DFT results

Q: What does DFT (r2SCAN) give for As on the Si site at the (103)[010] symmetric tilt grain boundary in C11b MoSi2 (solute coverage of one atom per 0.99 nm²) (remark: not checked against measurements)?
A: The E_seg at the most stable segregation site, relative to a substitutional site in bulk MoSi2 (negative if bound) is -0.06 eV.